First-principles data

HSE06 on r2SCAN geometries gives an In atom (bonded to 6 O at 2.11 to 2.33 Å) in InGaZnO$_4$ with an amorphous structure (pristine, quenched model 4) (remark: such values missed their lab check, which had only other elements; a learned potential made the glass) a ¹¹⁵In quadrupolar coupling constant C_Q of -160 MHz.